Calculated properties

PBE+D3(BJ) run on BiSbSeTe2 [P1] finished: theoretical HOMO-LUMO energy gap ΔE_HL = 0.147 eV
LDA run on Sc2GaN3 [P-3m1], neutral N vacancy (next to 3 Ga and 3 Sc), 24-atom cell finished: theoretical HOMO-LUMO energy gap ΔE_HL = 0.000 eV
revTPSS run on trigonal ordered W0.5Mo0.5Te2 [P-3m1], neutral tungsten self-interstitial (W_{i}), 36-atom supercell finished: theoretical HOMO-LUMO energy gap ΔE_HL = 0.000 eV
PBE+D3(BJ) run on trigonal Hf2ZrSe6 [P-3m1], neutral selenium vacancy (V_{Se}) (site 1 of 3), 36-atom supercell (remark: doubtful: the moment doesn't fit the electron count, so bands are partly filled on this k-mesh) finished: theoretical HOMO-LUMO energy gap ΔE_HL = 0.000 eV
RPBE run on triclinic Ca2Mg4AsN3 [P1], sodium on the calcium site (Na_{Ca}) (5-fold site), 1/6 substitution finished: theoretical HOMO-LUMO energy gap ΔE_HL = 0.000 eV
PBEsol run on Ag2Se [P212121], Pb substituting for Ag (10-fold site), 1 in 16 finished: theoretical HOMO-LUMO energy gap ΔE_HL = 0.000 eV
LDA run on InTe [I4/mcm] finished: theoretical HOMO-LUMO energy gap ΔE_HL = 0.000 eV
GFN1-xTB (tight binding) run on monoclinic W3MoSe7Te [Cm], antimony on the tungsten site (Sb_{W}) (site 1 of 3), 1/6 substitution finished: theoretical HOMO-LUMO energy gap ΔE_HL = 0.000 eV
PBEsol0 run on monoclinic BiSb3Se2Te4 [Cm], neutral bismuth-on-selenium antisite (Bi_{Se}) (6-fold site), 30-atom supercell finished: theoretical HOMO-LUMO energy gap ΔE_HL = 0.000 eV
GFN1-xTB (tight binding) run on hexagonal NaMo3Se3 [P63/m] finished: theoretical HOMO-LUMO energy gap ΔE_HL = 0.000 eV
PBEsol run on Pb5S3Se2 [R-3m], Ag substituting for Pb (next to 6 S), 5% Ag finished: theoretical HOMO-LUMO energy gap ΔE_HL = 0.000 eV
PBEsol0 run on orthorhombic Sn2SiGeO8 [Immm], neutral oxygen vacancy (V_{O}) (next to 1 Ge, 1 Si and 1 Sn), 24-atom supercell finished: theoretical HOMO-LUMO energy gap ΔE_HL = 3.322 eV
LDA run on rhombohedral gallium monosulfide [R-3m], carbon on the gallium site (C_{Ga}), dopant: C, 25% finished: theoretical HOMO-LUMO energy gap ΔE_HL = 0.000 eV
revPBE run on trigonal GeSb4Te4 [P-3m1], tin on the antimony site (Sn_{Sb}) (6-fold site), 1/16 substitution finished: theoretical HOMO-LUMO energy gap ΔE_HL = 0.000 eV
PBEsol run on SiGe2N4 [I-42d], neutral N interstitial, 28-atom cell finished: theoretical HOMO-LUMO energy gap ΔE_HL = 0.142 eV
LDA run on In5AlN6 [P3m1], Sn substituting for In (site 1 of 5), 1 in 15 finished: theoretical HOMO-LUMO energy gap ΔE_HL = 0.000 eV
PBE0 run on cubic carbon [Fd-3m], neutral carbon self-interstitial (C_{i}), 32-atom supercell finished: theoretical HOMO-LUMO energy gap ΔE_HL = 3.158 eV, total magnetization of the cell = 2 μ_B, largest single-site spin moment (m_max) = 0.262 μ_B
PBE+D3(BJ) run on trigonal InGa5PAs5 [P3m1], neutral interstitial copper atom (Cu_{i}), 36-atom supercell finished: theoretical HOMO-LUMO energy gap ΔE_HL = 0.000 eV
LDA run on orthorhombic ordered Sn0.25Ge0.75 [Pmn21], aluminum on the tin site (Al_{Sn}) (site 1 of 2), 1/8 substitution finished: theoretical HOMO-LUMO energy gap ΔE_HL = 0.000 eV
PBEsol run on rhombohedral ordered Ge0.1Si0.9 [R3m], arsenic on the silicon site (As_{Si}) (site 8 of 9), dopant: As, 2.78% finished: theoretical HOMO-LUMO energy gap ΔE_HL = 0.000 eV
WC run on trigonal ordered In0.5Ga0.5N [P3m1] finished: theoretical HOMO-LUMO energy gap ΔE_HL = 0.141 eV
rSCAN run on GeSi3 [P3m1], neutral Ge vacancy, 36-atom cell finished: theoretical HOMO-LUMO energy gap ΔE_HL = 0.000 eV
rev-vdW-DF2 run on rhombohedral GeSb2Se2Te2 [R3m], neutral tellurium vacancy (V_{Te}) (3-fold site), 28-atom supercell finished: theoretical HOMO-LUMO energy gap ΔE_HL = 0.000 eV
LDA run on 4H-stannic selenide, neutral selenium vacancy (V_{Se}) (site 1 of 2), (0001)-oriented, in-plane biaxial strain of -3%, supercell size 24 atoms finished: theoretical HOMO-LUMO energy gap ΔE_HL = 0.000 eV